{"formula": "cadmium polonide (331)", "sg": "F-43m", "xc": "DFT (r2SCAN)", "surface energy [J/m²]": 0.30}
{"formula": "Al2La4O9 (011)", "sg": "P2_1/c", "xc": "DFT (r2SCAN)", "surface energy [J/m²]": 1.12}
{"formula": "Ag2HgS3SnTe (11-1)", "sg": "Cm", "xc": "r2SCAN+rVV10", "remark": "perhaps lowered by a distortion", "surface energy [J/m²]": 0.43}
{"formula": "MgAl10O16", "sg": "R3m", "case": "(11-20) surface", "xc": "DFT (r2SCAN)", "surface energy [J/m²]": 2.01}
{"formula": "GaSr2 (100)", "sg": "Pnma", "xc": "DFT (PBEsol)", "surface energy [J/m²]": 0.53}
{"formula": "CRu3Zr (211)", "sg": "Pm-3m", "xc": "DFT (r2SCAN)", "surface energy [J/m²]": 2.83}
{"formula": "Cu2MnTe3 (501)", "sg": "Imm2", "xc": "DFT (r2SCAN)", "surface energy [J/m²]": 0.23}
{"formula": "CdZnTeSe", "sg": "R3m", "case": "(01-18) surface", "xc": "DFT (r2SCAN)", "surface energy [J/m²]": 0.35}